Calculated properties

## tantalum arsenide (#109), freestanding [100]-oriented nanowire, 1.86 nm in diameter,, 54-atom Ta27As27 repeat unit, axial transport at 300 K
DFT-r2SCAN results
remark: not checked against measurements; partly reconstructed from the ideal cut; magnetic here, unlike the bulk, perhaps spuriously
G_ball: 5.66 G₀
ballistic conductance per unit cross-sectional area: 0.161 ×10¹⁵ S/m²
ratio of ballistic conductance per cross-sectional area to that of the bulk: 3.94
CRTA conductivity divided by the bulk value at identical τ: 1.56
majority-spin ballistic conductance fraction G_maj/(G_maj + G_min): 61 %

## scandium trialuminide (#221), freestanding [110]-oriented nanowire, 2.03 nm in diameter,, 110-atom Al82Sc28 repeat unit, axial transport at 300 K
RPBE on rescaled r²SCAN geometries results
remark: not checked against measurements; a slightly lower magnetic state may exist
ballistic conductance for a Fermi level shift of -0.2 eV: 15.2 G₀
ballistic conductance for a Fermi level shift of -0.1 eV: 15.5 G₀
ballistic conductance for a Fermi level shift of +0.1 eV: 12.5 G₀
ballistic conductance for a Fermi level shift of +0.2 eV: 10.6 G₀

## Al3Ru2 (#139), freestanding [100]-oriented nanowire, 0.92 nm in diameter,, 15-atom Al9Ru6 repeat unit, axial transport at 300 K
DFT-r2SCAN results
remark: not checked against measurements; another spin state competes
ballistic conductance for a Fermi level shift of -0.2 eV: 7.70 G₀
ballistic conductance for a Fermi level shift of -0.1 eV: 6.12 G₀
ballistic conductance for a Fermi level shift of +0.1 eV: 6.95 G₀
ballistic conductance for a Fermi level shift of +0.2 eV: 6.52 G₀

## Ru2Si (Pnma), free-standing 0.61 nm diameter [100] nanowire, 12 atoms per repeat, as Ru8Si4, 300 K, current along the wire
DFT-r2SCAN results
remark: not checked against measurements; magnetic here, unlike the bulk, perhaps spuriously; functionals differ widely on its moments; gapped, so only thermal carriers conduct and the value is very unsure
G_ball: 0.295 G₀
ballistic conductance per unit cross-sectional area: 0.0770 ×10¹⁵ S/m²
ratio of ballistic conductance per cross-sectional area to that of the bulk: 0.154
CRTA conductivity divided by the bulk value at identical τ: 0.0799